First-principles data

Formula & Space group & System & Theory & Remark & Result \\
\hline
W$_2$C & P$\bar{3}$1m, no. 162 & vacancy-mediated La diffusion, replacing tungsten, with a tungsten-site vacancy as its partner & r²SCAN & - & net atomic charge of La from Bader analysis, lowest-energy state 1.26 e; La magnetic moment in the lowest-energy configuration 0 Bohr magnetons; relaxation volume Ω$_{rel}$ of the lowest-energy state 4.1 Å3; minimum La-C distance in the ground state 2.62 Å; minimum La-W distance in the ground state 2.78 Å \\
hydroxylated (0001) surface of wurtzite ZnO with 5.6 bridging OH groups per nm² & - & Cl atom (in Cl4Ta; bonded to Ta; Cl-Ta 2.33 Å; one of 2 alike) of reacted TaCl5 (split into Cl4Ta (on O and Zn) and Cl (on Zn)), at a coverage of 0.92/nm² & r2SCAN on r2SCAN+rVV10 geometries & the slab has an unscreened polarization field; other products may be lower & ground-state partial charge on Cl from Bader analysis -0.57 e; Bader charge on Cl in the core-hole state, including the charge of the hole 0.09 e; ΔN$_{Bader}$ of the adsorbate (core-hole state minus ground state, overestimates charge transfer) 0.26; max–min spread in initial-state Cl 2p3/2 chemical shifts among like atoms 0.34 eV \\
a-In-Ga-O (cation ratio In:Ga = 1:2) & - & O atom (bonded to 3 In; 3.90 Å from the defect) at interstitial H (charge +1; as a hydroxyl; nearest metals Ga at 2.4 Å, Ga at 2.5 Å, In at 2.6 Å, Ga at 2.9 Å and In at 3.3 Å) & r²SCAN & not checked against measurements; a learned potential made the glass; includes a lasting rearrangement of the glass; without the cell's charged background, about 0.2 eV higher per unit of positive charge; with the core hole its sign may differ & initial-state ΔBE(O 1s) vs. the O mean in the defect-free film -0.45 eV; initial-state ΔBE(O 1s) vs. the same atom without the defect -0.34 eV \\
corundum (Al$_2$O$_3$) & - & pair made of Mg on the Al site and Ga on the Al site, charge +1, spin 1, about C1 symmetry, nucleus: Al with 6 O at 1.82 to 1.99 Å, 6.59 Å from the atom with the most spin & HSE & the isotropic part lacks core polarization & a$_{iso}$(²⁷Al) -11.6 MHz; ²⁷Al anisotropic hyperfine constant b (A∥ = a + 2b) 0.43 MHz \\